BaZnPF (P4/nmm) by HSE03 → computed lowest direct band-gap energy E_dir 1.064 eV